Calculated properties

crystal, symmetry, case, theory, remark, result
otherwise clean GaAs(111)A-2x2, -, "reaction PH3(g) + Cl* → PH2* + HCl(g) (exchange with a surface group; the molecule's H atom bonds to the surface group's Cl atom, and the rest of the molecule stays on the surface) at a surface Ga atom, a neighbouring As bears H, 1.66 nm² cell", RPBE//r2SCAN+rVV10, not checked against measurements; the saddle may be that of another motion, "ΔE‡ (from the adsorbed state) 1.45 eV; apparent activation energy (TS relative to the separated reactants) 1.29 eV; energy barrier of the reverse surface reaction, from adsorbed products 0.09 eV; overall barrier height, largest energy difference between any state and a later, higher one, counting desorption 1.45 eV"
wurtzite AlN, -, "Y_Al–Nᵢ center, charge +3, C1 symmetry, atom: the defect's N, with 2 N, 1 Al and 1 Y as neighbours", r2SCAN, the structure may be metastable in r2SCAN, highest single-atom vibrational wavenumber with all other atoms frozen 1174 cm^-1; middle principal Einstein frequency of the atom with the rest of the lattice held fixed 781 cm^-1; Einstein wavenumber along the softest principal axis (all other atoms fixed) 554 cm^-1
adsorbed NH₂ on the iridium (211) surface already bearing 1.6 methylcyclopentadienyl groups per square nanometer, -, 1.82 nm² cell, optB88-vdW//rev-vdW-DF2, the same calculation in rev-vdW-DF2 missed its lab check on clean surfaces, formation energy relative to NH₃(g) and H₂(g) -1.11 eV
the sublimation 1/2 Hf2(C8H20N2Si)4(s) → HfC16H40N4Si2(g) (C8H20N2Si has SMILES CC(C)[N-][Si](C)(C)[N-]C(C)C), -, "molecular crystal, space group P21/c, 4 formula units per primitive cell, hypothetical packing copied from the Zr analogue", rev-vdW-DF2, this method missed its lab check on differences between like compounds; this functional's sublimation energies depend on the pseudopotentials, "ΔE_sub (static, no vibrations) 179.0 kJ mol⁻¹; latent heat of sublimation at 298 K, estimated by subtracting 2RT from the static energy 174.1 kJ mol⁻¹"
gas-phase abstraction SiH(N(CH3)2)3 + NH2 → Si(N(CH3)2)3 + NH3, -, -, ωB97X-D3(BJ), -, "entropy of activation at 298 K and 1 bar (doublet pathway, from separated reactants) -120.5 J/(mol K); zero-point vibrational energy contribution to the enthalpy of activation from separated reactants along the doublet path 1.5 kJ mol⁻¹"
"hydroxylated monoclinic HfO2(-111), with 2.3 terminal OH and 2.3 bridging OH per nm²", -, "surface O atom (bonded to Hf, and to Zn of the adsorbate; 0.1 Å above the adsorbate-free surface's top heavy atom) beside the adsorbed product of the step O-H* + O-ZnEt* → (O)2Zn* + C2H6 (earlier: ZnEt2 binds at O-H and loses Et as C2H6), coverage 0.76 per nm²", r2SCAN ΔSCF on r2SCAN+rVV10 geometries, "its lab check passed, but had no case like this; the product may have lower forms", binding energy E_b of the oxygen 1s level with respect to the vacuum level of the surface without adsorbates (calibrated to one measured line) 534.56 eV; ΔE_B(O 1s) relative to the substrate line -0.65 eV; initial-state O 1s chemical shift referenced to the substrate signal -0.71 eV; core-hole screening contribution to the O 1s BE shift relative to the substrate signal 0.06 eV
amorphous phase of In-Ga-Zn-O with 3:2:1 cation stoichiometry, -, "Ga atom (bonded to 4 O; 3.02 Å from the defect) at interstitial H (charge -1; as H on metal; nearest metals In at 1.8 Å, In at 2.2 Å, Ga at 3.0 Å, Zn at 3.6 Å and In at 3.7 Å)", HSE06 on r2SCAN geometries, such values missed their lab check; a learned potential made the glass; usually not the lowest form at this charge; includes a lasting rearrangement of the glass, gallium-71 quadrupolar coupling C_Q -23.5 MHz
reactant complex (RC) for the ligand-exchange reaction SnCl₂ + SiH(CH₃)₃ → SnHCl + SiCl(CH₃)₃ in the gas phase, -, singlet, r2SCAN-D4//ωB97X-D3(BJ), not checked against measurements, enthalpy change from the free reactants at 298 K -39.1 kJ mol⁻¹
α-quartz SiO2(0001) with 9.7 geminal silanols per nm², -, "band of the rock of CH3 bonded to Si (mixed with the antisymmetric Si-C stretch of CH3 bonded to Si; the 2nd highest in wavenumber of 3 such; 2 modes per cell) at the reacting site after the step O-H* + SiMe3(NMe2) → O-SiMe3* + HNMe2, 1.4 nm² cell", PBEsol, not checked against measurements; the product may have lower forms, surface-normal component of the infrared intensity per cell 2.6 km/mol
"H adsorbed on clean Mo(100), coverage 1.3 nm⁻²", -, "removal of one surface atom as Mo(g), 0.79 nm² cell", rev-vdW-DF2//r2SCAN+rVV10, not checked against measurements; an upper bound; r2SCAN+rVV10's magnetism here may be an artefact, "E_removal (easiest site found, any ligands from the surface) 7.13 eV"
zinc blende InP, "F4̄3m, cubic", "B_In–Hᵢ center, charge -1, atom: P with 3 In at 2.52 Å, 2.3 Å from the defect", r2SCAN ΔSCF, "such values missed their lab check, which had only other elements; one k-point can split like atoms by about 0.3 eV", "change in phosphorus 2p binding energy from its perfect-crystal value -0.83 eV; P 2p BE shift due to initial-state effects, relative to the perfect lattice -0.83 eV; ΔE_B(P 2p) due to final-state effects (vs. the pristine host) 0.00 eV"
GaN, "P6₃mc, hexagonal", "substitutional Co on the Ga site at a perfect basal ⟨a⟩ screw dislocation, Burgers vector 1/3⟨11-20⟩, line along ⟨11-20⟩, core structure: shuffle set, in the middle of a six-membered ring, one defect per 12.7 Å of line", r2SCAN, not checked against measurements, "Fermi level above the bulk VBM at which the defect at the core changes between charge states +1 and 0 0.28 eV; Fermi level above the bulk VBM at which the defect at the core changes between charge states 0 and -1 1.23 eV; +1/0 charge-state transition energy in the bulk crystal, away from the dislocation, referenced to the bulk valence band edge 0.14 eV; 0/-1 charge-state transition energy in the bulk crystal, away from the dislocation, referenced to the bulk valence band edge 1.26 eV"
amorphous phase of In-Ga-Zn-O with 1:1:2 cation stoichiometry, -, "O atom (neighbours Ga at 1.85 Å (which has 4 O), Ga at 1.87 Å (4 O), Zn at 1.89 Å (4 O); 3.71 Å from the defect) at an O vacancy (charge 0; the missing O was bonded to 2 Ga and 1 Zn; nearest metals Zn at 1.5 Å, Ga at 1.8 Å, Ga at 2.1 Å, Zn at 3.1 Å and Zn at 3.3 Å)", HSE06 ΔSCF on r2SCAN geometries, not checked against measurements; a learned potential made the glass; includes a lasting rearrangement of the glass, O 1s core-level binding energy shift relative to the O average in the defect-free film 0.32 eV
O(2×2)/Ru(0001) surface with hcp-site O at 1/4 ML coverage, -, "surface O atom (bonded to 3 Ru, and to Hf of the adsorbate; 0.1 Å above the adsorbate-free surface's top heavy atom) beside intact adsorbed Hf(NEtMe)4, coverage 0.57 per nm²", r2SCAN ΔSCF on r2SCAN+rVV10 geometries, "its lab check passed, but had no case like this", "O 1s BE (vs. E_F, one-point calibration to experiment) 530.75 eV"
AlGa₃P₄, "P4̄3m, cubic", "Pd_Al center, an ordered alloy", r2SCAN with HSE06 band edges, such peaks were too low in GaN, "E_em (radiative e⁻ capture, initial charge 0) 1.14 eV"
MgO, Fm-3m, "Ga on Mg's site next to a vacancy of Mg, charge +2, spin 3/2, about C2v symmetry, nucleus: O with 5 Mg at 2.09 to 2.20 Å, 2.97 Å from the atom with the most spin, mean of 2 alike", HSE06, -, oxygen-17 hyperfine interaction tensor eigenvalue closest to zero 10.6 MHz; ¹⁷O A-tensor eigenvalue of intermediate magnitude 12.8 MHz; ¹⁷O principal hyperfine coupling constant (largest in magnitude) -66.3 MHz; core-polarization contribution to the ¹⁷O isotropic hyperfine coupling constant 23.4 MHz
"diamond(100)-(2×1), with one H on each dimer atom", -, "etch step (*C)2CH2 + H(g) → (*C)CH3 + *C• (H• breaking the C-C back bond; once the site has reacted with 1 H2), 1.01 nm² cell", RPBE//r2SCAN+rVV10, r2SCAN+rVV10 missed its lab check on barriers; semilocal DFT tends to lower or remove radicals' barriers, "barrier height measured from the adsorbed state 1.40 eV; energy of the transition state relative to the isolated reactants 1.48 eV; reverse activation energy 1.34 eV; effective activation energy E_a,eff (largest uphill climb from any state to a later one) 1.48 eV"
underdense amorphous InGaZnO₄ of density 5.24 g/cm³, -, "O atom (neighbours Ga at 1.83 Å (which has 4 O), Zn at 1.90 Å (3 O), In at 2.08 Å (6 O); 2.93 Å from the defect) at an O vacancy (charge 0; the missing O was bonded to 2 Ga and 2 Zn; nearest metals Ga at 1.5 Å, Ga at 1.6 Å, Zn at 2.5 Å, Zn at 3.3 Å and Zn at 3.6 Å), 1 eV broadening, energy scale calibrated to ZnO's measured peak", r2SCAN with a full core hole, not checked against measurements; a learned potential made the glass, "σ_peak (O K-edge absorption, 1st of 2 peaks) 0.85 Mb; oxygen K-edge photoabsorption cross section at peak 2 of 2 1.00 Mb"
excess In atom in non-crystalline In₂O₃, -, Fermi level at mid-gap, r2SCAN+rVV10 on r2SCAN geometries, not checked against measurements; a learned potential made the glass, charge state with the lowest formation energy 3 e
dissociation of adsorbed SiCl₃I into adsorbed SiCl₃ and I on Ni/Si-terminated NiSi(010) (b < a < c setting), -, -, harmonic transition-state theory on optB88-vdW//rev-vdW-DF2, the same calculation in rev-vdW-DF2 missed its lab check on barriers, "log10 of the forward rate constant in s⁻¹ at 200 °C 9.3; log10 of the forward rate constant in s⁻¹ at 300 °C 9.9; log10 of the forward rate constant in s⁻¹ at 400 °C 10.3; 300 °C reverse rate constant per site at unit coverages, log10(k/s⁻¹) -2.2; log10 of the reaction probability per incident gas molecule at 300 °C -1.0"
amorphous phase of In-Ga-Zn-O with 2:3:1 cation stoichiometry, -, "In atom (with a share of the trapped electrons; neighbours O at 2.13, 2.16, 2.41 and 2.50 Å; nearest metal In at 2.92 Å; 2.57 Å from the defect) at interstitial H (charge -1; as a hydroxyl; nearest metals Ga at 2.4 Å, Ga at 2.5 Å, In at 2.6 Å, Ga at 2.7 Å and In at 2.9 Å)", r2SCAN, "not checked against measurements; a learned potential made the glass; it may ionize in a larger cell; metals trap two of the electrons, and in HSE06 such forms are almost never as stable as charge +1; without the cell's charged background, about 0.2 eV higher per unit of positive charge; with the core hole its sign may differ", initial-state In 1s core-level shift (CLS) from the mean In binding energy in the defect-free film 0.12 eV; initial-state In 1s core-level shift (CLS) from the same atom's binding energy in the pristine structure -0.16 eV
ZnSe, "F4̄3m, cubic", "substitutional In on the Zn site at the Se-core 30° Shockley partial, Burgers vector 1/6⟨112⟩, line along ⟨110⟩, glide plane (111), lowest core structure found, one defect per 16.0 Å of line", dielectric-dependent r2SCAN hybrid on r2SCAN geometries, "the same calculation in r2SCAN missed its lab check in Si; includes the potential of a charged line, which depends on the cell", "defect–dislocation binding energy for q = +1, positive for attraction 0.90 eV"
monoclinic ZrO₂, "P2₁/c, monoclinic", "La_Zr–Ti_Zr center, charge -2, spin 1/2, about C1 symmetry, nucleus: Zr with 7 O at 2.06 to 2.23 Å, 3.27 Å from the atom with the most spin", PBEsol on HSE06 geometries, hardly checked against measurements for such a metal; the isotropic part is numerically unsure by about 3 MHz; the isotropic part lacks core polarization, a_iso(⁹¹Zr) -2.62 MHz
H-terminated Ge(111) (one H per surface Ge atom), -, "etch step (*Ge)3Ge(OH) + H2O(g) + H2O(g) → (*Ge)2Ge(OH)2 + *GeH + H2O(g) (H2O breaking the Ge-Ge back bond, with a second H2O as the proton's relay), 1.25 nm² cell", rev-vdW-DF2//r2SCAN+rVV10, r2SCAN+rVV10 missed its lab check on barriers, "barrier height ΔE‡ above the adsorbed pre-reaction complex 2.55 eV; E(TS) − E(separated reactants) 1.69 eV; backward activation energy E_a,b (adsorbed products as reference) 1.25 eV"
pristine Cu(100), -, "Cl atom (in Cl5Si2; bonded to Si, and to Cu of the surface; Cl-Si 2.17 Å, Cl-surface Cu 2.55 Å) of reacted Si2Cl6 (split into Cl5Si2 (on Cu) and Cl (on Cu)), coverage 0.99 per nm²", PBEsol ΔSCF on r2SCAN+rVV10 geometries, not checked against measurements; other products may be lower, "Cl 2p3/2 BE shift (after adding the work function of the surface without adsorbates, reference: Cl attached to Si in Si₂Cl₆ vapor) -2.62 eV"
interstitial In near the interface of amorphous Al2O3 on amorphous InGaZn4O7, -, "1.6 Å into the amorphous InGaZn4O7 from interface 2, bonded to 5 O at charge +3, bonded to 4 O + 1 Zn at charge +1", HSE06, one site in one model; a metastable level; the glass itself may hold the carrier; includes a wider rearrangement of the stack; the defect moves or rebonds away from this site; not converged with the cell's size; this method missed its lab check; includes rebonding, vertical trap level E_T − E_V(a-InGaZn₄O₇) for charge +1 → +2 1.26 eV; Franck-Condon relaxation energy in charge state +2 after the vertical transition from +1 0.96 eV; mass-weighted distortion ΔQ (+2/+1) 4.4 amu^½ Å
"hydroxylated wurtzite ZnO(101̄0) with 3.0 terminal OH, 3.0 bridging OH and 3.0 H₂O per nm²", -, "O atom (in C5HF6O2; bonded to C) of reacted hexafluoroacetylacetone (enol) (split into C5HF6O2 (on Zn) and H (on O)), coverage 0.75 per nm²", HSE06 ΔSCF on r2SCAN+rVV10 geometries, "its lab check passed, but had no case like this; other products may be lower", binding energy E_b of the oxygen 1s level with respect to the vacuum level of the surface without adsorbates (calibrated to one measured line) 536.60 eV; ΔE_B(O 1s) relative to the substrate line 1.65 eV
"dimerized Si(100) slab (2×1 reconstruction, one terminal H per dimer atom)", -, "band of the torsion of CH3 bonded to C (mixed with the skeletal bend at N bonded to two C and Hf; 2 modes per cell) at the reacting site after the step Si-H* + Hf(NEt2)4 → Si-Hf(NEt2)3* + HNEt2, 1.2 nm² cell", r2SCAN+rVV10, "not checked against measurements; the product may have lower forms; less sure, as it couples to atoms that were held", surface-normal component of the infrared intensity per cell 0.1 km/mol
Ni(iPr-amd)2 adsorbed on Al/Ni-terminated NiAl(110) precovered with 8.5 H per nm², -, "1.64 nm² cell, iPr-amd: N,N'-diisopropylacetamidinate", rev-vdW-DF2, this method missed its lab check on clean surfaces, adsorption energy E_ads (negative = bound) -1.52 eV; adsorption energy penalty vs. the clean surface (positive = weaker binding) 0.55 eV
BiSbTe₃, "P2/m, monoclinic", "Ru_Bi center, an ordered alloy", HSE06, -, "closest ruthenium–tellurium distance, charge state 0 2.67 Å; off-center distance of the Ru dopant, charge state 0 0.28 Å; closest ruthenium–tellurium distance, charge state -1 2.66 Å; off-center distance of the Ru dopant, charge state -1 0.31 Å"
diffusion of the pair of substitutional Ag and a vacancy on Si sites along the (211) twin boundary in C11b WSi2, -, -, r2SCAN, not checked against measurements, activation energy for migration along [12̄0] 2.12 eV; activation energy for migration along [215̄] 2.12 eV; lowest-direction migration energy relative to bulk 1.29 eV
4H-SiC, "P6₃mc, hexagonal", "C_Si–F_C center, on the hexagonal site of Si and the quasi-cubic site of C, net spin 0 μB at charge +1 and 1 μB at charge 0", HISS, may be a broken-symmetry spin state; this method missed its lab check, transition level ε(+1/0) measured from the VBM 2.36 eV; donor ionization energy (+1/0) 1.32 eV